lanthanum beryllium hydride (LaBe₂H₇) (C2/m, #12) by HSE06 => calculated energy gap 3.38 eV
NiTa3S6 (P63/mcm) by r2SCAN => net magnetization 0.16 μ_B/atom
LiPOF₄ (C2/c, #15) by HSE06 => V/N 11.4 Å3/atom
La3Sn (Pm-3m) by PBE => calculated energy gap 0.00 eV